First-principles data

According to derived from HSE06, and from the study of doping limits (r2SCAN+rVV10, against HSE06's band edges), orthorhombic Cu<sub>2</sub>ZnSiTe<sub>2</sub>Se<sub>2</sub> (Fmm2, #42) has a span between the two doping limits of 0.48 eV.
According to r2SCAN meta-GGA, a (10-14)-oriented surface of rhombohedral Sc<sub>16</sub>O<sub>15</sub> (R-3m, #166) has a surface energy of 1.1 J/m2.
At the HSE06+D3 level, tetragonal CuInSiTe<sub>4</sub> (I-4, #82) shows a computed least direct gap of 1.97 eV, a computed band gap with spin-orbit coupling of 1.43 eV, a density of 5.76 g/cm³ and an energy above competing phases of 21 meV/atom.
According to r2SCAN+U, monoclinic Co<sub>36</sub>O<sub>37</sub> (Cm, #8) has a density of 5.15 g/cm³.
At the r2SCAN meta-GGA level, L12 Pt<sub>3</sub>Zn shows a formation energy of -0.4 eV/atom.
At the r2SCAN meta-GGA level, triclinic NiSi<sub>15</sub>(CN<sub>2</sub>)<sub>8</sub>N<sub>16</sub> (P1, #1) (remark: the magnetic order is undecided) shows a largest atomic moment of 1.81 μB, a magnetisation of 0.00 T and a lead of parallel spins over the best other order of -1 meV per magnetic atom.
At the r2SCAN meta-GGA level, a (201)-oriented surface of tetragonal NiPdTe (P4/nmm, #129) (non-spin-polarized) shows a work function of 4.7 eV.
According to r2SCAN meta-GGA, Zr3Pd12Hg (P4/mmm) has a formation energy of -0.7 eV/atom.
At the r2SCAN meta-GGA level, Sc5HfRh6 (Cmmm) shows a net magnetic moment of 0.0 μB/atom.
According to r2SCAN meta-GGA, a (20-1)-oriented surface of monoclinic Hf<sub>2</sub>Sb<sub>3</sub>Te (Cm, #8) has an adsorption energy of whole CO2 in r2SCAN of -0.61 eV.
According to r2SCAN meta-GGA, a (171)-oriented surface of orthorhombic Ti<sub>2</sub>Ga<sub>5</sub> (Cmcm, #63) has a work function of 4.1 eV.
At the r2SCAN meta-GGA level, a (121)-oriented surface of orthorhombic Sr<sub>2</sub>SiO<sub>4</sub> (Pnma, #62) shows a surface energy of 1.1 J/m2.